Computed values

cadmium tin selenide CdSn<sub>3</sub>Se<sub>4</sub> [R-3m, #166] by r2SCAN → energy of formation -0.46 eV per atom
BaSrPt<sub>4</sub>GeSb<sub>3</sub> [I2<sub>1</sub>2<sub>1</sub>2<sub>1</sub>, #24] by OFR2 (remark: doubtful: it includes the strain energy of another functional's geometry) → energy of formation -0.81 eV per atom
BeZnHg3Te5 [Pm] by r2SCAN → energy of formation -0.26 eV per atom
Hf<sub>4</sub>Te<sub>5</sub>S<sub>3</sub> [Cm, #8] by optB88-vdW (remark: doubtful: it includes the strain energy of another functional's geometry) → energy of formation -1.23 eV per atom
ScSbSe<sub>3</sub> [R3m, #160] by LDA → energy of formation -0.98 eV per atom
Rb4K4Ag4AsP3 [Cm] by GAM (remark: doubtful: it includes the strain energy of another functional's geometry) → energy of formation -0.15 eV per atom
Ti<sub>4</sub>V<sub>2</sub>C<sub>3</sub>N<sub>3</sub> [P3m1, #156] by PBEsol → energy of formation -1.28 eV per atom
Nb2PdAl3 [P63/mmc] by vdW-DF-C09 (remark: doubtful: it includes the strain energy of another functional's geometry) → energy of formation -0.54 eV per atom
Ta-Nb-Ir compound Ta<sub>4</sub>NbIr<sub>5</sub> [P4/mmm, #123] by OFR2 (remark: doubtful: it includes the strain energy of another functional's geometry) → energy of formation -0.59 eV per atom
Bi2Te3 [Pnma], sheet, 1 layer by r2SCAN+rVV10 (remark: doubtful: it includes the strain energy of another functional's geometry) → energy of formation -0.13 eV per atom
Hf-Ni-Ga compound HfNi<sub>2</sub>Ga [Fm-3m, #225] by r2SCAN → energy of formation -0.58 eV per atom
Sr<sub>8</sub>Te<sub>3</sub>SeH<sub>8</sub> [C2/m, #12] by PBEsol (remark: doubtful: it relaxed to a cell whose proportions differ from the given one's by over 8%) → energy of formation -1.07 eV per atom